Calculated properties

According to rigid-ion Morse (force field), α-quartz germania (-3% (0001) biaxial strain) has a frequency of the lowest Γ-point optical mode (negative values denote imaginary frequencies) of 135.6 cm^-1.
According to rVV10, AlPtO2 [R-3m] has a frequency of the lowest Γ-point optical mode (negative values denote imaginary frequencies) of 168.2 cm^-1.
According to PET-OMat-S (machine-learned potential), Al2SnFe3 [P4/mmm] has a frequency of the lowest Γ-point optical mode (negative values denote imaginary frequencies) of 125.8 cm^-1.
According to PBEsol, ScGaSrS4 [P4/nbm] (cell parameters taken from SrGaAlS4) has a frequency of the lowest Γ-point optical mode (negative values denote imaginary frequencies) of 51.47 cm^-1, a direction-averaged optical dielectric constant of 5.938, an orientationally averaged refractive index in the long-wavelength limit of 2.437 and a double refraction (ne − no) of 0.179.